crystal  symmetry  method  result
Co2Se3  P2_1/m  AM05  density of states N(E) averaged over approximately EF ± 0.2 eV 0.760 states/eV per atom
Np2Rh2Sn  P4/mbm  PBEsol  density of states N(E) averaged over approximately EF ± 0.2 eV 2.737 states/eV per atom; spin polarization P close to the Fermi level 78.71 %; GH 33.46 GPa; VRH Young's modulus 92.89 GPa; single-crystal elastic constant C11 179.2 GPa; single-crystal elastic constant C12 114.5 GPa
CrV2MoO6  R3  PBEsol  density of states N(E) averaged over approximately EF ± 0.2 eV 0.595 states/eV per atom; spin polarization P close to the Fermi level -13.37 %; largest local spin magnetic moment μ_spin 2.077 μ_B
Y2Mn2Ga2C  C2/m  HSE06  density of states N(E) averaged over approximately EF ± 0.2 eV 0.367 states/eV per atom; spin polarization P close to the Fermi level 12.76 %; largest local spin magnetic moment μ_spin 3.551 μ_B